Computed values

When an N vacancy with added H near the interface of Al2SiO5 on GaN(0001) (0.8 Å into the GaN from interface 2, the N face, (000-1), of GaN against Al2SiO5) is calculated with r2SCAN (remark: one site in one model; includes a wider rearrangement of the stack; the passivant doesn't stay bonded at the defect; its depth differs with its charge; not checked against measurements), the final-minus-initial energy of the passivation reaction, exchanging atoms with molecular H2, at E_F = E_v + E_g/2 of GaN is -0.34 eV.
When an N vacancy with added 2 H near the interface of Si3N4 on the polar faces of GaN (6.0 Å into the GaN from interface 2, the N face, (000-1), of GaN against Si3N4) is calculated with r2SCAN (remark: one site in one model; its depth differs with its charge; not checked against measurements), the final-minus-initial energy of the passivation reaction, exchanging atoms with molecular H2, at E_F = E_v + E_g/2 of GaN is 0.33 eV.
We ran HISS on V_Al + H near the interface of a-Al2O3 on a-InGaZnO4 (1.8 angstroms inside the Al2O3 (amorphous) from interface 1) (remark: one site in one model; the passivant doesn't stay bonded at the defect; its depth differs with its charge; not checked against measurements) and found that its passivation reaction energy referenced to H2 molecules, with the Fermi level at mid-gap of amorphous InGaZnO4 (negative = exothermic) is -3.04 eV.
We ran HISS on V_O + H near the interface of a-ZrO2 on a-Al2O3 (1.8 angstroms inside the ZrO2 (amorphous) from interface 1) (remark: one site in one model; a lower structure may be missing; the passivant doesn't stay bonded at the defect; its depth differs with its charge; not checked against measurements) and found that its passivation reaction energy referenced to H2 molecules, with the Fermi level at mid-gap of amorphous ZrO2 (negative = exothermic) is -0.05 eV.
We ran r2SCAN on C on O's site with added H near the interface of amorphous HfO2 on amorphous In3GaZn2O8 (0.5 Å into the amorphous In3GaZn2O8 from interface 1) (remark: one site in one model; the defect moves or rebonds away from this site; the passivant doesn't stay bonded at the defect; not checked against measurements) and found that its passivation reaction energy referenced to H2 molecules, with the Fermi level at mid-gap of amorphous In3GaZn2O8 (negative = exothermic) is -0.71 eV.
We ran HSE06 on a silicon vacancy with 2 added hydrogen atoms near the interface of HfSiO4 on silicon(001) (3.1 Å into the silicon from its upper (001) interface with HfSiO4 (interface 1)) (remark: one site in one model; includes a wider rearrangement of the stack; the defect moves or rebonds away from this site; not checked against measurements) and found that its E(products) − E(reactants) for passivation by atom exchange with molecular H2, with ε_F at silicon midgap is -0.50 eV.